Simulation summary

Task: estimate the binary-encounter-Bethe (BEB) theory on G0W0 levels//ωB97X-D3(BJ) result for gaseous SnH2(AsH3) (name: (arsine)dihydridotin) (remark: this method missed its lab check).
Answer: maximum total ionisation cross section by electron impact 11.6 Å²

Q: What does DFT-r2SCAN give for a Zn atom (bonded to 4 O; 3.27 Å from the defect) at interstitial H (charge +1; as a hydroxyl; nearest metals Zn at 2.2 Å, Zn at 2.3 Å, Zn at 2.5 Å, Zn at 2.7 Å and Zn at 2.7 Å) in amorphous ternary oxide containing indium and zinc in a mole ratio of 1 to 3 (remark: such values missed their lab check; a learned potential made the glass)?
A: The zinc-67 quadrupolar coupling C_Q is 27.0 MHz and the electric field gradient asymmetry parameter is 0.64.

Q: What does ωB97M-V/SMD//B3LYP-D4 give for the first intermediate in Ge–O bond rupture by aqueous HF2⁻ attack on a Ge(OGeH3)2(OH)–OGeH3 cluster representing GeO2 (3 further explicit waters, etchant at 1 mol/L, associative path; at this point: adduct)?
A: The Wiberg bond order (WBO) of the germanium–oxygen bond to the leaving group is 0.53, the intrinsic atomic orbital partial charge on the central germanium atom is 1.72 e, the leaving-oxygen IAO charge is -0.86 e and the new-bond Ge–F Wiberg index is 0.43.

Q: What does DFT-HSE06 give for a S–Zr defect pair (S_O–Zr_Si) in alpha-quartz SiO2 (most stable configuration of each charge state) (remark: depends on the cell's size; not checked against measurements)?
A: The ∂(ε(+2/+1) − E_VBM)/∂P is 69 meV/GPa and the pressure coefficient of the (+2/+1) transition level relative to the conduction band, as depth below the CBM is 36 meV/GPa.